Within HSE06 hybrid DFT, Ba2MgZnN (P4/mmm) is found to have a computed energy band gap of 0.0 eV.

Li3ScAs2 (P-3m1) was studied in DFT (PBEsol), where its electronic DOS in a window of about ±0.2 eV centered on the Fermi energy equals 0.065 states/eV per atom, its Hill-averaged shear modulus GH equals 49.89 GPa, its E_Hill equals 117.4 GPa, its C11 equals 135.6 GPa, its C12 equals 29.02 GPa and its C13 equals 25.39 GPa.

ZrAg6Al (P4/mmm, #123) was studied in DFT-LDA, where its electronic DOS in a window of about ±0.2 eV centered on the Fermi energy equals 0.428 states/eV per atom.

NiCu2Sn4 (R-3m, #166) (same cell size and shape as AuCu2Sn4) was studied in DFT (PBEsol), where its electronic DOS in a window of about ±0.2 eV centered on the Fermi energy equals 0.444 states/eV per atom.

Cs2CdS2 (Ibam) was studied in DFT-LDA (remark: doubtful: it includes the strain energy of another functional's geometry), where its E_f equals -1.2 eV/atom.

carbon dioxide (Pbcn, #60) (-2.25% (100) biaxial strain, out-of-plane dimension fixed) was studied in rVV10, where its mh* (harmonic average over directions) equals 2.744 m_0, its strain energy Es equals 1.139 meV/atom and its average in-plane stress (tensile positive) equals -0.618 GPa.

Ir2NiCu2Al5 (Cm, #8) (-3% (010) biaxial strain) was studied in DFT (PBEsol), where its volume equals 14 A^3/atom.

Within HSE06 hybrid DFT, B5PAs2Sb2 (I-4m2) is found to have a computed energy band gap of 1.2 eV.

Within r2SCAN meta-GGA, InGa3P2Sb2 (Cmm2, #35) (uniaxial strain ε = -1.5% along [100]) (remark: doubtful: the gap is so narrow that the bands may be crossed or inverted) is found to have a computed smallest direct gap of 0.126 eV.

MnCo2Zn3 (Cmmm, #65) (+1% (001) biaxial strain) was studied in DFT (PBEsol), where its net magnetic moment μ equals 0.9 μB/atom.

Within SevenNet-0 (machine-learned potential), SrPdSi2 (Cmcm, #63) is found to have a volume of 21 A^3/atom.

Within OFR2, MoCo4Al5 (P4/mmm, #123) is found to have an E_f of -0.5 eV/atom.

Within SevenNet-l3i5 (machine-learned potential), Ca6Tl2O (Fm-3m, #225) (remark: without LO-TO splitting) is found to have a highest Γ-point phonon frequency of 232 cm⁻¹.

Within PET-OMAD-S (machine-learned potential), Pb3Mg2Sn3S8 (Cm, #8) is found to have a min. optical phonon freq. at Γ (imag. as negative) of 41.58 cm⁻¹.

Within DFT (PBEsol), Na2InBiBr6 (R3, #146) is found to have a min. optical phonon freq. at Γ (imag. as negative) of 34.81 cm⁻¹.

TaMnCoAl (F-43m, #216) was studied in PET-OMat-S+D3(BJ) (machine-learned potential), where its Hill-averaged shear modulus GH equals 136.0 GPa, its E_Hill equals 338.8 GPa, its C11 equals 405.9 GPa, its C12 equals 129.8 GPa, its C44 equals 134.7 GPa and its Voigt-Reuss-Hill Poisson ratio ν_VRH equals 0.245.

LaIr2In2 (I4/mmm, #139) was studied in rev-vdW-DF2, where its electronic DOS in a window of about ±0.2 eV centered on the Fermi energy equals 0.544 states/eV per atom.

Within rVV10, OsSe2Br12 (C2/m, #12) is found to have an E_f of -0.4 eV/atom.

Within DFT (PBEsol), La2Cu2AlInGa4 (Pmm2, #25) is found to have a volume of 19 A^3/atom.

BaLuO6I (P312, #149) was studied in PBEsol+D3(BJ), where its conduction-band effective mass equals 0.57 m_0.

InGa3Al4N2As6 (Cm, #8) was studied in SevenNet-0 (machine-learned potential), where its compression modulus equals 57 GPa.

Within r2SCAN meta-GGA, GdAgAl4Ge2 (R-3m) is found to have a volume of 20 A^3/atom.

Within DFT-LDA, KGaGeO4 (I-4, #82) (I-4-type order, 33% pairs of dissimilar atoms) (remark: doubtful: it includes the strain energy of another functional's geometry) is found to have an E_f of -2.0 eV/atom.

Co3Cu (Pmmn) was studied in MACE-MPA-0 (machine-learned potential), where its E_f equals 0.1 eV/atom.

MnCo (Pnma, #62) was studied in HSE06 hybrid DFT, where its volume equals 10 A^3/atom.

Within r2SCAN meta-GGA, Ge2SnSSe2 (C2, #5) (C2-type order, 50% pairs of dissimilar atoms) is found to have an energy per atom referenced to the Imm2 atomic arrangement of -1.660 meV/atom.

Within DFT (PBEsol), Pt2CuAl (P2/m, #10) is found to have an electronic DOS in a window of about ±0.2 eV centered on the Fermi energy of 0.475 states/eV per atom and an average Fermi velocity of 4.866 10⁵ m/s.

TaGa2O4 (Imma) was studied in DFT (PBEsol), where its volume equals 14 A^3/atom.

AgIn2AsS2 (I-4m2, #119) was studied in PET-MAD-S 1.6+D3(BJ) (machine-learned potential), where its E_f equals -0.5 eV/atom.

Sn2Ge3S2Se3 (R3m, #160) was studied in PET-OMat-S (machine-learned potential), where its C44 equals 25.93 GPa, its Voigt-Reuss-Hill Poisson ratio ν_VRH equals 0.253, its longitudinal wave speed cL in a polycrystal equals 3.410 km/s, its aggregate shear-wave velocity VS equals 1.961 km/s and its Debye temperature derived from elastic moduli equals 223.3 K.

Within DFT-LDA, Sr2ZrTiO6 (P21/c) is found to have a computed smallest direct gap of 2.600 eV.

SrCaAu2Pb2 (P-3m1, #164) was studied in HSE06 hybrid DFT, where its electronic DOS in a window of about ±0.2 eV centered on the Fermi energy equals 0.239 states/eV per atom.